Calculated properties

PBEsol run on FeCo2Ni in P4/mmm (remark: doubtful) finished: density of states within about 0.4 eV of the Fermi level = 0.951 states/eV per atom, spin polarisation near the Fermi level = -49.43 %